First-principles data

Calculations on KCuSe2 [P4/mbm] (no spin) with rev-vdW-DF2 yield a density of 4.24 g/cm³.

Calculations on Y₃ZrN₄ [No. 65] with r²SCAN, from the Fermi surface yield a mean plasma frequency of 4.87 eV.

Calculations on Ga3BO6 [Pnma] (temperature: 300) with r2SCAN yield a lattice thermal conductivity in its best direction at 300 K by the Boltzmann equation in r2SCAN of 6.10 W/(m K), a mean lattice thermal conductivity with one isotope of each element at 300 K by the Boltzmann equation in r2SCAN of 5.40 W/(m K), a share of the heat-carrying phonons' scattering that is by four-phonon collisions at 300 K by the Boltzmann equation in r2SCAN of 6.8 %, a free path beyond which half of the heat is carried at 300 K by the Boltzmann equation in r2SCAN of 26.3 nm, a lattice thermal conductivity along a at 300 K by the Boltzmann equation in r2SCAN of 4.69 W/(m K) and a lattice thermal conductivity along b at 300 K by the Boltzmann equation in r2SCAN of 5.14 W/(m K).

Calculations on Sb3AsS6 [Pmc21] with HSE06+D3 yield a magnetic moment of 0.00 μB/atom.

Calculations on ZnAlSbTe [Pmm2] with r²SCAN with independent particles and HSE06's gap yield a spread of the onset of absorption between polarisations of 0.30 eV, an electronic permittivity by independent particles of 8.96, a limiting solar efficiency of a film 500 nm thick of 20.6 % and an absorption coefficient at 589 nm of 4.02 per μm.

With Meep, on r²SCAN, we obtain for YMgTl [P-62m] a wire-grid extinction ratio at 248 nm of 23.6 dB and a wire-grid transmittance at 248 nm of 47 %.

Calculations on Cd₂SiS₄ [No. 121] with r²SCAN+rVV10 yield a volume of 24.2 Å³/atom.

Calculations on As₂SO₆ [No. 18] with r2SCAN yield an electronic permittivity by r2SCAN of 3.28.

Calculations on La₂SnO [No. 63] with r2SCAN yield a volume of 27.7 Å³/atom.

Calculations on TmCo₂Ga₃ [No. 63] with r²SCAN, from the optical spectrum yield a plasma energy of the free electrons of 2.91 eV.

With r2SCAN, we obtain for Zr₄AlN₂ [No. 194] a formation energy of -1.26 eV/atom.

Calculations on ZnHfN₂ [No. 156] with r²SCAN+rVV10 yield a calculated band gap of 2.63 eV.

Calculations on MgZn₂S₃ [No. 36] with r²SCAN with independent particles and HSE06's gap yield a Abbe number of 21.9, a spread of the onset of absorption between polarisations of 0.02 eV, an electronic permittivity by independent particles of 4.71, a limiting solar efficiency of a film 500 nm thick of 0.1 % and an absorption coefficient at 589 nm of 0.00 per μm.

With ensemble Monte Carlo (on r²SCAN's valleys corrected by HSE06), we obtain for ZnGa2GeN4 [I-42m] a mean velocity of electrons over their first 50 nm at 100 kV/cm of 2.28 10⁷ cm/s and a drift velocity of electrons at 100 kV/cm of 2.55 10⁷ cm/s.

With r²SCAN+rVV10, we obtain for the (10-10) surface of HoAu3Ga7 [R-3c] a work function of 4.27 eV.

Calculations on a (112) slab of NdRhCu [No. 62] with r2SCAN yield a surface energy of 1.25 J/m2.